| compound | space group | case | theory | remark | result |
|---|---|---|---|---|---|
| CaHfAs2 | R-3m, No. 166 | neutral O_{i}, biaxially strained by -0.5% in the (0001) plane ({111} in cubic notation), cell of 28 atoms, elemental reference states | PBE | - | E_f -1.80 eV |
| HfTaN2(11-20) surface | P-6m2, No. 187 | 7.5 Å thin film | PBEsol | - | work function Φ 4.17 eV |
| ordered GaP0.5As0.5(11-20) surface | P3m1, No. 156 | 5.9 Å thin film | PBE | - | E_vac − E_VBM 5.44 eV |
| Fe4Si3Ge | R3 | - | PBE | - | computed HOMO-LUMO energy gap ΔE_HL 0.123 eV |
| Fe2PtPd | Cmmm, No. 65 | Au_{Pd}, Au doping level: 12.5% | PBEsol | doubtful: differences from other cells or methods may come from unequal k-meshes, smearings or other settings | net spin magnetization integrated over the cell 51.86 Bohr magnetons; highest spin moment of any atom 2.878 Bohr magnetons |
| MgAl2O4 | Imma, No. 74 | neutral Mg_{Al} (4-fold site), 28-atom supercell | r2SCAN | doubtful | net spin magnetization integrated over the cell 0.996 Bohr magnetons |
| CoSbO4(100) surface | I-4m2, No. 119 | 5.9 Å thin film | PBE | doubtful | spin polarization near E_F -63.29 %; highest spin moment of any atom 2.315 Bohr magnetons |
| PdNiSi2 | Pmn2_1, No. 31 | - | SevenNet-0 (machine-learned potential) | doubtful: it relaxed to a cell whose proportions differ from the given one's by over 8%; without LO-TO splitting | highest Γ-point phonon frequency 372 1/cm |